Simulation summary

* m-hafnium dioxide, substitutional osmium on the hafnium site, spin state with total moment 0 μB for defect charge -2 and 1 μB for defect charge -3: HISS (remark: a lower electronic state was found; one charge is never the lowest (negative U); one vibration describes it poorly; such values missed their lab check) Huang Rhys factor (charge -2, from the geometry of charge -3) 100, effective phonon energy (charge -2, along the -2/-3 configuration coordinate) 21 meV, effective phonon energy (charge -3, along the -2/-3 configuration coordinate) 20 meV
* α-quartz silicon(IV) oxide in P3221, #154, oxygen vacancy complexed with substitutional phosphorus on the silicon site, total magnetic moment 0 μB for q = +1 and 1 μB for q = 0, metastable configuration at q = 0: DFT (r2SCAN) (remark: one vibration describes it poorly; such values missed their lab check) Huang Rhys factor (charge +1, from the geometry of charge 0) 82, effective phonon energy (charge +1, along the +1/0 configuration coordinate) 22 meV, effective phonon energy (charge 0, along the +1/0 configuration coordinate) 23 meV, emission width at 0 K (hole capture at charge 0) 0.62 eV